First-principles data

1. CoRhGe (Cmcm, #63): DFT-PBEsol formation energy from the elements -0.30 eV per atom
2. Rb2MgZnF6 (Fm-3m, #225): DFT-HSE06 calculated E_g (direct) 8.25 eV
3. Dy3CoGaSe7 (P63, #173): DFT-r2SCAN (remark: 4f moments left out) largest site-resolved magnetic moment 2.41 μ_B, magnetic polarization J 0.00 T, energy of the lowest non-ferromagnetic order relative to the ferromagnetic state -2 meV per magnetic atom
4. Li4Ta5Os5Al2 (I-42m, #121): DFT-PBE mean atomic volume 15.1 Å³/atom
5. NaLiLu2O4 (I-4m2, #119): DFT-HSE06 net magnetization 0.00 μ_B/atom
6. K2SrHfO4 (P2/c): DFT-r2SCAN formation energy from the elements -2.81 eV per atom
7. Ba2CdWO6 (R-3, #148): DFT-HSE06 net magnetization 0.00 μ_B/atom
8. Cs2NaIrH6 (Fm-3m, #225): DFT-PBE mean atomic volume 16.7 Å³/atom